Simulation summary

[DFT-r2SCAN] Si at the [1-10] Σ11 (113) symmetric tilt grain boundary in bcc W, solute swapped for a W atom 1.4 Å from the plane of the boundary, one per 1.00 nm² of boundary area (remark: this method missed its lab check): impurity segregation energy with respect to the substitutional position in bulk W (negative = attractive) = -1.09 eV